First-principles data

- a Si dangling bond (backed by three O) near the interface of SiO2 on Si(001), 3.1 Å into the amorphous SiO2 from interface 1, total charge 0, reaction: Si-H → bare Si + H on a nearby anion: HISS + transition-state theory with a kT/h prefactor (remark: one path at one site in one model; the same calculation in HSE06 missed its lab check) log10(kf/s⁻¹) with zero-point energy correction at 125 °C -35.0, log10(kf/s⁻¹) with zero-point energy correction at 400 °C -15.2, log10 k_−1 (k_−1 in s⁻¹, reverse step, ZPE-corrected) at 125 °C -0.4, log10 k_−1 (k_−1 in s⁻¹, reverse step, ZPE-corrected) at 400 °C 5.2